Simulation summary

According to r2SCAN on HSE06 geometries, the Al_Si-Ga_Si associate in Si (charge -1, spin 1/2, about C3v symmetry, nucleus: Si with 4 Si at 2.35 to 2.36 Å, 7.85 Å from the atom with the most spin, mean of 3 alike) has a net spin within the atom's Voronoi cell of 0.010 electrons.
At the PBEsol on HSE06 geometries level, B on C's site in 3C-SiC (space group F-43m) (3C polytype, charge +1, spin 1, about C3v symmetry, nucleus: Si with 4 C at 1.88 to 1.89 Å, 3.64 Å from the atom with the most spin, mean of 3 alike) (remark: the ground state is unsure) shows a net spin within the atom's Voronoi cell of 0.001 electrons.
According to r2SCAN on HSE06 geometries, O on N's site next to interstitial O in beta-Si3N4 (space group P63/m) (charge 0, spin 1/2, on the N site with 3 Si at a mean 1.73 Å, about Cs symmetry, nucleus: Si with 4 N at 1.73 to 1.77 Å, 2.49 Å from the atom with the most spin) has a net spin within the atom's Voronoi cell of -0.004 electrons.
At the DD-PBE0 on HSE06 geometries level, the O_i-O_i associate in m-HfO2 (charge -1, spin 1/2, about C1 symmetry, nucleus: Hf with 7 O at 2.05 to 2.25 Å, 3.02 Å from the atom with the most spin) (remark: this charge is never the stable one) shows a net spin within the atom's Voronoi cell of -0.009 electrons.
According to PBEsol on HSE06 geometries, the C_Si-Cu_i associate in α-quartz SiO2 (space group P3221) (charge +2, spin 1/2, about C1 symmetry, nucleus: Cu with 3 O at 1.80 to 2.14 Å and 1 Si at 2.61 Å, part of the defect and with the most spin) has a net spin within the atom's Voronoi cell of 0.587 electrons.